{"compound": "monoclinic hafnium dioxide", "space_group": "P2_1/c, no. 14", "system": "C atom occupying an O lattice site (C_{O}), threefold-coordinated O site, -2 charge state, free-carrier scattering neglected, defect concentration 1×10²⁰ cm⁻³, directionally averaged", "method": "r2SCAN + T-matrix and Boltzmann transport", "remark": "this method missed its lab check on dopants that give free carriers; the defect's scattering is probably a little low; the host's anharmonic force constants fit less well than usual", "LTC at 300 K with the defect modelled solely by changes in interatomic force constants [W/(m K)]": 11.0}
{"compound": "quartz (silicon(IV) oxide)", "space_group": "P3_221, no. 154", "system": "Se atom occupying an O lattice site (Se_{O}), spin magnetic moments of 1 and 0 μB in charge states +1 and 0, respectively", "method": "DFT-r2SCAN", "remark": "such values missed their lab check", "luminescence band width at 0 K for capture of an electron by the defect with charge +1 [eV]": 0.62}
{"compound": "single gas-phase pair of neutral Ne and Xe atoms", "system": "lowest electronic state found, relative to the separated-atom limit", "method": "scalar-relativistic ωB97M-V", "remark": "the same calculation in r2SCAN missed its lab check on noble gases' repulsion below 80 eV", "V(r = 0.5 Å) [eV]": 1051.2, "V(r = 0.6 Å) [eV]": 613.6, "V(r = 0.7 Å) [eV]": 383.9, "V(r = 0.8 Å) [eV]": 241.9, "V(r = 0.9 Å) [eV]": 151.3, "V(r = 1 Å) [eV]": 95.92}
{"compound": "polar orthorhombic (Pca21) ZrO2 with Lu on 6.25% of the cation sites and Ta on 6.25% of the cation sites", "system": "stress-free, one quasi-random Zr28Lu2Ta2O64 cell, single domain, axis 1 the long one and 3 along the polarization as counted from fluorite", "method": "DFT-r2SCAN", "remark": "not checked against measurements", "piezoelectric charge constant d33 [pm/V]": -1.9, "piezoelectric charge constant d31 [pm/V]": -4.3, "piezoelectric charge constant d32 [pm/V]": -2.7, "piezoelectric charge constant d15 [pm/V]": -3.8, "piezoelectric charge constant d24 [pm/V]": 8.9, "clamped-film piezoelectric coefficient d33,f along c [pm/V]": -3.93}
{"compound": "unimolecular gas-phase decomposition of TaCl4(OSiH3) to TaCl4 + SiH3O", "method": "ωB97M-V//ωB97X-D3(BJ)", "remark": "not checked against measurements", "bond dissociation energy (BDE) at 0 K [eV]": 4.62}
{"compound": "ditantalum silicide", "space_group": "I4/mcm, no. 140", "system": "silicon atoms randomly occupying tantalum lattice sites, defect-to-lattice-site ratio 6.2:100, corresponding to 9% of the tantalum positions", "method": "DFT-PBEsol", "shortest Si–Si distance [angstrom]": 2.37, "minimum interatomic distance r_min for Si-Ta pairs [angstrom]": 2.51, "shortest Ta–Ta distance [angstrom]": 2.75}
{"compound": "W (110) surface, no adsorbates", "system": "etch step NF3(g) → F (on 1 W) + NF2 (on 1 W) (NF3 breaking its N-F bond), 1.13 nm² surface cell", "method": "transition-state theory on rev-vdW-DF2//r2SCAN+rVV10", "remark": "not checked against measurements", "log10 r (r in s⁻¹ per free site) from the gas phase at 1 Torr, 600 °C": 4.5}
{"compound": "Ru(0001) surface with a 2,4-pentanedionate adlayer", "system": "1.02 nm² cell, acac: acetylacetonate", "method": "optB88-vdW//rev-vdW-DF2", "remark": "not checked against measurements", "average formation energy per adsorbate at a coverage of 1.0 nm⁻², relative to gas-phase CH4, H2O and H2 [eV]": 3.49, "average formation energy per adsorbate at a coverage of 2.0 nm⁻², relative to gas-phase CH4, H2O and H2 [eV]": 3.57, "average formation energy per adsorbate at a coverage of 2.9 nm⁻², relative to gas-phase CH4, H2O and H2 [eV]": 3.79, "average formation energy per adsorbate at a coverage of 3.9 nm⁻², relative to gas-phase CH4, H2O and H2 [eV]": 4.12, "average formation energy per adsorbate at a coverage of 4.9 nm⁻², relative to gas-phase CH4, H2O and H2 [eV]": 4.49}
{"compound": "monoclinic arsenic(III) telluride", "system": "Si atom occupying an As lattice site (Si_{As}), at the 4i position with 6 Te nearest neighbours at 2.87 Å on average", "method": "DFT-HSE06", "remark": "spin-orbit coupling matters here, and is left out; a charge may not be stable; this method missed its lab check", "(1+/0) thermodynamic transition level above the valence band edge [eV]": 0.43, "(1+/0) thermodynamic transition level below the conduction band edge [eV]": 0.33, "(0/1-) thermodynamic transition level above the valence band edge [eV]": 0.48, "(0/1-) thermodynamic transition level below the conduction band edge [eV]": 0.28}
{"compound": "Zn vacancy with added H near the interface of amorphous Al2O3 on amorphous InGaZn4O7", "system": "2.4 Å into the a-InGaZn4O7 from interface 1", "method": "DFT-r2SCAN", "remark": "one site in one model; a metastable level in HSE06; the glass itself may hold the carrier; the same calculation in HSE06 missed its lab check", "(0/-1) charge transition level above the VBM of amorphous InGaZn4O7 [eV]": 0.10}
{"compound": "a-ZrO2/a-SiO2 interface with a nearby oxygen vacancy", "system": "site in the amorphous ZrO2 film, 0.3 Å off interface 1, bonds to 1 silicon and 1 zirconium", "method": "DFT-HSE06", "remark": "one site in one model", "total spin magnetization in charge state +1 [μB]": 1, "closest Si···Zr approach across the vacancy at charge state +1 [angstrom]": 3.30, "peak single-atom spin from Hirshfeld population analysis, on Si, in the +1 charge state [μB]": 0.51}
{"compound": "amorphous In-Ga-Zn oxide (In:Ga:Zn = 1:1:2)", "system": "Ga atom (bonded to 4 O at 1.82 to 1.91 Å), defect-free, quenched sample 4", "method": "DFT-r2SCAN", "remark": "such values missed their lab check; a learned potential made the glass", "⁷¹Ga quadrupole coupling constant (C_Q) [MHz]": 19.0, "asymmetry parameter of the nuclear quadrupole interaction": 0.44}
{"compound": "bare Co(0001) slab", "system": "full inhibitor layer of butanethiol (bound by BuSH → C4H9S* + ½ H2), surface cell area 1.47 nm², 6.1 molecules nm⁻²", "method": "RPBE//r2SCAN+rVV10", "remark": "r2SCAN+rVV10 missed its lab check on layers' densities and losses", "total reaction energy of the layer divided by its number of molecules [eV]": -0.39, "adsorption reaction energy of the weakest-bound molecule in the layer (negative = exothermic) [eV]": 0.24}
{"compound": "chlorine-passivated silicon (001) surface with 2×1 periodicity", "system": "reaction H(g) + Cl* → HCl(g) (abstraction by a radical) at a surface Ge atom next to Si, 2.36 nm² surface cell", "method": "HSE06-D3(BJ)//r2SCAN+rVV10", "remark": "r2SCAN+rVV10 missed its lab check on barriers", "activation energy from the adsorbed state [eV]": 0.15, "ΔETS with reactants at infinite separation as reference [eV]": 0.13, "Ea,rev (from adsorbed products) [eV]": 1.12, "overall activation energy, largest rise from any state to a later one, with desorption included [eV]": 0.16}
{"compound": "amorphous oxide with a metal composition of In:Ga:Zn = 5:1:3", "system": "O atom (bonded to 3 In and 2 Zn at 2.04 to 2.56 Å), undefected host, quenched structure no. 2", "method": "DFT-r2SCAN", "remark": "such values missed their lab check; a learned potential made the glass", "C_Q (e²qQ/h) of ¹⁷O [MHz]": 0.89, "asymmetry parameter of the nuclear quadrupole interaction": 0.83}
{"compound": "gaseous SiH2=NH", "system": "name: silanimine", "method": "ωB97M-V without VV10//ωB97X-D3(BJ)", "dipole moment [D]": 2.55, "mean electronic polarisability at zero frequency [Å3]": 5.67}